| Formula | Symmetry | Method | Average imaginary part of the interband relative permittivity (800–2500 nm) |
|---|---|---|---|
| CrFe2B4 | Immm | r2SCAN | 35 |